First-principles data

According to DFT-HSE06, Mg incorporated on the Si sublattice next to vanadium incorporated on the Si sublattice in 4H-carborundum in #186 (4H polytype, charge 0, spin 1/2, on the hexagonal site of Si and the quasi-cubic site of Si, about C1 symmetry, nucleus: C with 4 Si at 1.88 to 1.90 Å, 2.89 Å from the atom with the most spin) has a ¹³C Fermi contact term a of 12.6 MHz, a b(¹³C) (where A∥ = a + 2b) of 9.40 MHz, an integrated spin magnetization in the atom's Voronoi volume of 0.082 electrons, a s-orbital spin population in the atom's PAW sphere of 0.003 electrons and a p contribution to the site's PAW-sphere spin magnetisation of 0.051 electrons.
At the DD-PBE0 on HSE06 geometries level, a substitutional Cr atom (CrC) in cubic diamond (carbon) (charge -1, spin 1/2, about D2d symmetry, nucleus: C with 3 C at 1.50 Å and 1 Cr at 1.78 Å, 1.78 Å from the atom with the most spin, mean of 4 alike) shows a ¹³C Fermi contact term a of -16.3 MHz, a b(¹³C) (where A∥ = a + 2b) of 0.64 MHz and an integrated spin magnetization in the atom's Voronoi volume of -0.005 electrons.